Simulation summary

Calculations on Pd in place of one Mo atom 1.4 Å below the Mo(100) surface with BEEF-vdW on rescaled rev-vdW-DF2 geometries (remark: the same calculation in rev-vdW-DF2 missed its lab check on pure metals) yield a substitution energy (Pd taken from solid Pd, Mo returned to solid Mo) of 0.67 eV and a segregation energy (from the like site 4.6 Å deep, negative if this site is favored) of -0.22 eV.

Calculations on H diffusion along the Σ5 (001) twist grain boundary in fcc Ir with RPBE (remark: the same calculation in r2SCAN missed its lab check) yield a migration barrier of the interstitial H (along [310]) of 0.40 eV and a migration barrier of the interstitial H (along [-130]) of 0.40 eV.

With PBEsol on r2SCAN geometries, we obtain for Ca migration by the vacancy mechanism in Ti2AlN (P63/mmc) (on Al's site, paired with a vacancy of Al) (remark: the same calculation in r2SCAN missed its lab check) an activation energy of diffusion at a fixed vacancy concentration of 0.56 eV.

With RPBE, we obtain for PtCoO₂ (R-3m, #166) (delafossite structure, uniaxial tension along [10-10], all other stress components relaxed) (remark: not checked against measurements) an engineering tensile strain at the peak stress of 17.5 %.

Calculations on O-site C with added H close to the a-SiO₂/a-InGaZnO₄ interface (d_int = 6.4 Å (in a-InGaZnO₄, from interface #2)) with HSE06 hybrid DFT (remark: one site in one model; includes a wider rearrangement of the stack; an unsure charge correction; not checked against measurements) yield a binding energy (positive if bound) relative to interstitial H 6.0 Å into the amorphous InGaZnO4 (Fermi level at the CBM of amorphous InGaZnO4) of 0.32 eV.

Calculations on Be on B's site next to Mg on B's site in BN (F-43m) (charge -1, spin 1/2, about Cs symmetry, nucleus: N with 2 B at 1.49 Å, 1 Be at 1.64 Å and 1 Mg at 1.85 Å, with the most spin) with r2SCAN on HSE06 geometries (remark: in a test radical the isotropic part was over 25% off the all-electron value) yield an isotropic ¹⁴N hyperfine coupling a of 39.3 MHz and an axial ¹⁴N hyperfine coupling b (A∥ = a + 2b) of 27.5 MHz.

With HSE06 ΔSCF on r2SCAN+rVV10 geometries, we obtain for a surface Ga atom (bonded to 3 O, and to N of the adsorbate; level with the adsorbate-free surface's top heavy atom) beside reacted SiH3(NiPr2) (split into C6H16NSi (on Ga and O) and H (on Ga)) on beta-Ga₂O₃ (010) (clean surface) (adsorbed at an areal density of 0.73/nm²) (remark: its lab check passed, but had no case like this; the surface is metastable, as it has a lower form; its calibration, in a metal, may not carry over; other products may be lower) a core-level Ga 2p3/2 binding energy (from the vacuum level of the adsorbate-free surface, calibrated to one measured line) of 1123.80 eV.

Calculations on Ir incorporated on the Ga sublattice (Ir(Ga)) in wurtzite GaN (P6₃mc, #186) (charge -1, spin 3/2, about C3v symmetry, nucleus: Ga with 4 N at 1.91 to 1.95 Å, 3.25 Å from the atom with the most spin, mean of 3 alike) with HSE06 hybrid DFT (remark: the isotropic part lacks core polarization) yield a principal ⁶⁹Ga hyperfine value (smallest in size) of 3.03 MHz, a principal ⁶⁹Ga hyperfine value (middle in size) of 4.37 MHz and a principal ⁶⁹Ga hyperfine value (largest in size) of 5.68 MHz.

With HSE06 hybrid DFT, we obtain for an O vacancy with 2 neighboring O replaced by 2 N, near the a-Al₂O₃/a-InGaZnO₄ interface (d_int = 0.2 Å (in a-InGaZnO₄, from interface #1)) (remark: one site in one model; involves a charge at which two N have bonded as N2 or its anion; the defect moves or rebonds away from this site; its depth differs with its charge; this method missed its lab check) an isotropic N-14 hyperfine coupling of the atom with the most spin (charge state +5) of 11.0 MHz.

With r2SCAN on r2SCAN+rVV10 geometries, we obtain for a surface Ti atom (bonded to H and 5 O; 1.0 Å below the adsorbate-free surface's top heavy atom) beside the adsorbed product of the step H2 → H* + H* (H2 dissociates at a bond to H) on bare r-TiO₂(110) (rutile phase) (adsorbed at an areal density of 0.87/nm²) (remark: the product may have lower forms) a Bader charge of Ti (ground state) of 2.21 e.

With harmonic transition-state theory on r2SCAN+rVV10//rev-vdW-DF2, we obtain for the elementary step CCHCH₂CHCCH₂CH₂CO* + * → CCHCH₂CHCCHCH₂CO* + H* on Pt(111) (remark: the same calculation in rev-vdW-DF2 missed its lab check on barriers) a log10 of the forward rate constant in s⁻¹ (200 °C) of 4.4, a log10 of the forward rate constant in s⁻¹ (300 °C) of 6.0, a log10 of the forward rate constant in s⁻¹ (400 °C) of 7.1 and a log10 of the backward rate constant in s⁻¹ (300 °C, per site at unit coverages) of 3.4.

With PBEsol on rescaled r2SCAN geometries, we obtain for cleavage along the (01-12) plane of SiO₂ (P3₁21, #152) (low quartz, separated between planes spaced 0.23 Å, outermost atoms O on one surface and Si on the other) (remark: not checked against measurements; the indices depend on the axes' setting, which may be turned 180° about c from the usual one) a peak traction (in rigid separation, estimated at r2SCAN's peak opening) of 49.3 GPa.

Calculations on the gas-phase reaction Mo(CH₂CHCH₂)₄ + HCOOH → Mo(CH₂CHCH₂)₃(HCOO) + CH₃CHCH₂ with r2SCAN-D4//ωB97X-D3(BJ) (remark: the same calculation in ωB97M-V missed its lab check on transition metals' reaction enthalpies) yield a reaction enthalpy at 298 K of -99.8 kJ/mol.

Calculations on gaseous GaH2(NH2) (name: amidodihydridogallium) with binary-encounter-Bethe (BEB) theory on G0W0 levels//ωB97X-D3(BJ) (remark: not checked against measurements) yield a total electron-impact ionization cross section at 70 eV of 6.75 Å², a total electron-impact ionization cross section at 100 eV of 6.62 Å², a total electron-impact ionization cross section at 200 eV of 5.47 Å², a total electron-impact ionization cross section at 500 eV of 3.46 Å² and a total electron-impact ionization cross section at 1000 eV of 2.21 Å².

Calculations on an ordered monolayer of the phosphonic acid C18H39O3P (R-PO(OH)2 → RPO3H* + ½ H2, R = octadecyl) on bare ZrN(100) (4.77 molecules per nm², 1 per cell) with BEEF-vdW on rev-vdW-DF2 geometries (remark: not checked against measurements) yield a reaction energy per molecule (from the uncoated surface and the gas, negative if favourable) of -4.76 eV and a work function of the uncoated surface of 2.71 eV.

With HSE06 on r2SCAN+rVV10 geometries, we obtain for orthorhombic antipolar ZrO₂ (space group No. 61, Pbca) containing yttrium on 6.25% and tungsten on 3.12% of its cation sites (cell and ions relaxed to zero stress, single Zr₂₉Y₂WO₆₄ SQS cell) (remark: not checked against measurements) a highest filled level relative to the polar Pca21 phase's (aligned at the anions) of -0.13 eV and a lowest empty level relative to the polar Pca21 phase's (aligned at the anions) of -0.07 eV.

Calculations on the S-H pair (S(C)–Hᵢ) in C (Fd-3m, #227) (charge +1, C3v symmetry, local vibrational mode: the 2nd highest of 2, a bend or wag of H across its bond to S, 2-fold degenerate) with RPBE at r2SCAN's lattice yield a harmonic wavenumber of 1941 cm-1.

Calculations on the reaction C2H2* → 2 CH* on Si/Ti-terminated C54-TiSi2(131) (axes a < b < c) with optB88-vdW//rev-vdW-DF2 (remark: not checked against measurements) yield a reaction energy (each species adsorbed separately) of -0.15 eV.

With r2SCAN on r2SCAN+rVV10 geometries, we obtain for an M-phase (P21/c) ZrO₂ (-111) film with 6 layers of metal ions and vacuum on both sides (no adsorbates, 1 Sn_Zr per 44 Å² supercell, dopants in the second cation plane) (remark: not checked against measurements) a solution energy (taking up rutile SnO2 and giving off monoclinic ZrO2) of 0.501 eV per Sn and a change on doping in the vacuum-level step (face near the dopants minus far face) of -0.01 eV.

With r2SCAN meta-GGA, we obtain for the F-P pair (F(O)–P(Si)) in Si₂N₂O (Cmc2₁, #36) (charge -2, C1 symmetry, atom: the defect's F, with 1 Si as neighbours) an on-site force constant (stiffest axis, with all other atoms held) of 36.8 eV/Å², an on-site force constant (middle axis, with all other atoms held) of 3.64 eV/Å² and an on-site force constant (softest axis, with all other atoms held) of 2.87 eV/Å².

With HSE06 on r2SCAN geometries, we obtain for an In atom (bonded to 6 O; 3.25 Å from the defect) at an O vacancy with one H 2.8 Å away (charge -1; as H on metal; the missing O was bonded to 3 In; the metals nearest to the vacant site are In at 1.6 Å, In at 1.8 Å, In at 2.3 Å, In at 3.2 Å and Ga at 3.6 Å) in amorphous InGaZnO_x (In/Ga/Zn molar ratio 3/1/1) (remark: such values missed their lab check, which had only other elements; a learned potential made the glass; it may ionize in a larger cell; metals trap two of the electrons, and in HSE06 such forms are almost never as stable as charge +1) a quadrupole coupling C_Q of ¹¹⁵In of 195 MHz.

With finite-field PBEsol, we obtain for those unreacted O-H bonds that were held in place (1 per cell) around the step O-H* + O-MoO2Cl* → (O)2MoO2* + HCl (earlier: MoO2Cl2 binds at O-H and loses Cl as HCl) on Si(100)-(2×1), with one OH and one H on each dimer, and every OH on the same side of the row (1.2 nm² cell) (remark: not checked against measurements; another conformer than in r2SCAN+rVV10; each bond is taken as a local mode) a summed infrared intensity of their stretches (before the step, field normal to the surface) of 7 km/mol.

With r2SCAN meta-GGA, we obtain for an O atom (bonded to 1 In, 1 Ga and 1 Zn; 3.00 Å from the defect) at an O vacancy holding two H (charge 0; as two H on metals; the missing O was bonded to 2 In, 1 Ga and 1 Zn; nearest metals In at 2.0 Å, Ga at 2.3 Å, Zn at 2.6 Å, In at 2.6 Å and Zn at 3.5 Å) in low-density non-crystalline InGaZnO₄ (mass density 4.75 g/cm³) (remark: not checked against measurements; a learned potential made the glass; includes a lasting rearrangement of the glass; with the core hole its sign may differ) an initial-state O 1s binding-energy shift (relative to its element's mean in the defect-free film) of 0.10 eV and an initial-state O 1s binding-energy shift (relative to the same atom without the defect) of 0.12 eV.

Calculations on a Zn atom (bonded to 4 O at 1.92 to 2.21 Å) in amorphous InGaZnO_x (In/Ga/Zn molar ratio 1/2/1) (defect-free quenched configuration #8) with HSE06 on r2SCAN geometries (remark: such values missed their lab check; a learned potential made the glass) yield a quadrupole coupling C_Q of ⁶⁷Zn of 32.9 MHz.